Computed values

With MACE-MPA-0 (machine-learned potential), we obtain for hafnium iridium germanide (Hf₂IrGe₂) (P4/mbm) (remark: without LO-TO splitting) a highest Γ-point phonon frequency of 228 cm⁻¹.